Calculated properties

formula & case & method & remark & core-level Hf 4f7/2 binding-energy shift (relative to the substrate's own line) [eV] & initial-state part of the Hf 4f7/2 shift (relative to the substrate's own line) [eV] & final-state (screening) part of the Hf 4f7/2 shift (relative to the substrate's own line) [eV] \\
\hline
amorphous HfO2 with 6.7 F atoms/nm² & surface Hf atom (bonded to 3 O and 3 F, and to O of the adsorbate; 2.6 Å below the adsorbate-free surface's top heavy atom) beside intact adsorbed HCOOH, adsorbed at an areal density of 0.84/nm² & r2SCAN ΔSCF on r2SCAN+rVV10 geometries & its lab check passed, but had no case like this; one small patch, and a learned potential made the glass; the surface is metastable, as it has a lower form; at best metastable, as a reacted form is lower; a bond of the surface opens; less sure for a transition metal in a compound & 0.65 & 0.37 & 0.28 \\